## cubic Ag3 S4 V1 (P-43m)
r2SCAN and r2SCAN+rVV10 results
static k value: 5.9

## rhombohedral ordered CdTe0.8S0.2 (R3m)
r2SCAN and r2SCAN+rVV10 results
static k value: 10.7

## orthorhombic Ba1 Mg1 P2 Sr1 (Cmc21)
r2SCAN and r2SCAN+rVV10 results
static k value: 14.7

## monoclinic O7 Se1 Te1 Zn2 (P21)
r2SCAN meta-GGA results
static k value: 9.9

## monoclinic Cd1 Hg2 S3 (Cc)
r2SCAN and r2SCAN+rVV10 results
static k value: 17.0

## CaSnO2S (P4mm)
r2SCAN meta-GGA results
static k value: 10.0

## hexagonal Al1 Cd1 La3 S7 (P63)
r2SCAN meta-GGA results
static k value: 18.1

## monoclinic Cu1 F4 Ni1 (P21/c)
r2SCAN+U and HSE06 results
static k value: 5.4

## triclinic Li2 Mo2 O10 U1 (P-1)
r2SCAN meta-GGA results
static k value: 8.1

## triclinic Au2 F6 Pd1 (P-1)
r2SCAN and r2SCAN+rVV10 results
static k value: 8.3

## triclinic O11 Sr3 Te4 (P-1)
r2SCAN meta-GGA results
static k value: 14.6

## orthorhombic Ca2 S3 Sr1 (Immm)
r2SCAN meta-GGA results
static k value: 11.2